DFT results

| compound | symmetry | method | spectral reflectance R(λ) at 450 nm [%] | spectral reflectance R(λ) at 550 nm [%] | spectral reflectance R(λ) at 633 nm [%] | spectral reflectance R(λ) at 650 nm [%] |
|---|---|---|---|---|---|---|
| YNiCu2 | Cmcm | r2SCAN | 54 | 61 | 58 | 58 |
| HfNb2Ti | F-43m | r2SCAN | 47 | 44 | 54 | 56 |
| Rh2Sn3 | P63/mmc | r2SCAN | 53 | 49 | 46 | 46 |
| InPdScZn | F-43m | r2SCAN | 36 | 48 | 59 | 61 |
| lanthanum platinum bismuthide (LaPtBi) | P6_3mc | r²SCAN+rVV10 | 42 | 52 | 57 | 57 |
| MgPd14Ti | P4/mmm | r2SCAN | 65 | 68 | 69 | 70 |
| GdGeSn | Cmcm | r2SCAN | 47 | 49 | 54 | 54 |
| Ca5Ga6Sr | Cmmm | r2SCAN | 54 | 63 | 71 | 71 |